First-principles data

Formula; Theory; Remark; Bond dissociation energy at 0 K [eV]
the gas-phase dissociation InCl2(NH3) → InCl(NH3) + Cl; ωB97M-V//ωB97X-D3(BJ); not checked against measurements; 2.33